Calculated properties

formula; symmetry; system; theory; remark; result
Sr2IrH5; I4mm, #107; -; LDA; -; volume 13.1 Å³/atom
ordered MgSn0.5Si0.5N2; I-4, #82; -4.5% biaxial strain parallel to (001), zero out-of-plane strain; r2SCAN; -; "mean distance to the nearest neighbour 1.832 Å; shortest distance from Mg to its first shell of neighbours 1.993 Å; longest distance from Mg to its first shell of neighbours 2.024 Å"
Ni5Ag4; I4/mmm, #139; same cell size and shape as Pd5Ag4; LAK; -; magnetic moment 0.41 μB/atom
Rh2ZnPtBi8; I4/mmm, #139; -; PBEsol; without LO-TO splitting; highest zone-center phonon 133 cm-1
C4H7BrINTe2; Cc, #9; at a pressure of 9 GPa; MS-B86bl; -; hole mass (harmonic mean over directions) 1.485 m_e
ordered Zn0.5Hg0.5S0.25Se0.5Te0.25; Amm2, #38; -; B1WC; doubtful: the gap is so narrow that the bands may be crossed or inverted; calculated band gap 0.08 eV
Ga2CrTeO8; Cmmm, #65; +2.4% (001) biaxial strain; r2SCAN; -; volume 10.6 Å³/atom
PbP2O6F2; P-3; -; PBEsol+D3; doubtful: it includes the strain energy of another functional's geometry; formation energy -2.00 eV/atom
GeAs2Te4; R3m, #160; R3m site ordering, fraction of unlike pairs = 30%; MACE-MPA-0 (machine-learned potential); doubtful: it includes the strain energy of another functional's geometry; formation energy -0.06 eV/atom
Cs3Au2I; C2/m; C2/m order; HLE17; -; calculated band gap 3.55 eV
YAl2N3; Amm2, #38; -; HSE06; -; "density 4.145 g/cm³; mean distance to the nearest neighbour 1.993 Å; lattice constant a 4.523 Å; lattice constant b 3.469 Å; lattice constant c 18.88 Å; mean distance from the Y site to its 5 nearest neighbours 2.196 Å"
NbW; P4/nmm, #129; -; PET-OMAD-S (machine-learned potential); -; volume 16.6 Å³/atom